First-principles data

- TlF (#221): DFT (PBE) calculated bandgap 1.8 eV